Simulation summary

crystal  system  theory  remark  Cl 2p3/2 core-level binding energy (CLBE, from the surface's pre-adsorption vacuum level, aligned to one measured peak) [eV]
bare Si(100) slab with p(2×2) dimer buckling  Cl atom (bonded to Si of the surface) of the adsorbed product of the step MoO2Cl2 → MoO2Cl* + Cl*, coverage = 0.85/nm2  HSE06 ΔSCF on r2SCAN+rVV10 geometries  its lab check passed, but had no case like this; the product may have lower forms; less sure, as electrons probably drifted into a level that the hole pulls down  203.94